DFT results

monoclinic Sn<sub>2</sub>SiS<sub>4</sub>(100) surface [No. 14] (terminated by Sn over S, from the bulk band edges) was studied in r2SCAN+rVV10, where its VBM depth below vacuum equals 5.22 eV.

Within DFT-HSE06, monoclinic Cu<sub>2</sub>TeS<sub>3</sub>(110) surface [No. 9] (terminated by Te over S and Cu, from the bulk band edges) is found to have a VBM depth below vacuum of 5.52 eV.

cubic calcium tin fluoride CaSnF<sub>6</sub>(110) surface [No. 225] (terminated by 2 F over CaSnF<sub>2</sub>, from the bulk band edges) was studied in DFT-r2SCAN, where its VBM depth below vacuum equals 10.43 eV.

Within DFT-HSE06, rhombohedral Al<sub>2</sub>(SeO<sub>4</sub>)<sub>3</sub>(01-12) surface [No. 148] (terminated by a half layer of O over a half layer of O and O, from the bulk band edges) is found to have a VBM depth below vacuum of 10.48 eV.

Within DFT-HSE06, arsenopyrite-type RuSbS(100) surface (terminated by Sb over Ru, from the bulk band edges) is found to have a VBM depth below vacuum of 5.21 eV.

tetragonal magnesium mercury zinc selenide Mg<sub>2</sub>HgZn<sub>2</sub>Se<sub>5</sub>(1110) surface [No. 119] (terminated by Mg<sub>2</sub>HgZn<sub>2</sub>Se<sub>5</sub> over Mg<sub>2</sub>HgZn<sub>2</sub>Se<sub>5</sub>, from the bulk band edges) was studied in DFT-HSE06, where its VBM depth below vacuum equals 6.10 eV.

The (001) surface of breyite (CaSiO3) [P-1] (ending in 2 O over O, from the bulk band edges) was studied in DFT-r2SCAN, where its VBM depth below vacuum equals 6.53 eV.

The (100) surface of SrV4O9 [P4/n] (ending in O over VO, from the bulk band edges) was studied in r2SCAN+U, where its VBM depth below vacuum equals 6.98 eV.

Within DFT-HSE06, cubic calcium manganese fluoride CaMnF<sub>6</sub>(100) surface [No. 225] (terminated by F over CaMnF<sub>4</sub>, from the bulk band edges) is found to have a VBM depth below vacuum of 10.94 eV.

The (110) surface of aluminum chloride AlCl3 [C2/m, monoclinic] (Cl termination above Al, from the bulk band edges) was studied in DFT-HSE06, where its VBM depth below vacuum equals 9.85 eV.

Within DFT-HSE06, tetragonal Cu<sub>2</sub>BeGeTe<sub>4</sub>(103) surface [No. 82] (terminated by Te over Cu, Te and Ge, from the bulk band edges) is found to have a VBM depth below vacuum of 5.32 eV.

The (210) surface of cubic LaAlO3 [Pm-3m] (ending in half a plane of LaO over AlO2, from the bulk band edges) was studied in DFT-r2SCAN, where its VBM depth below vacuum equals 5.54 eV.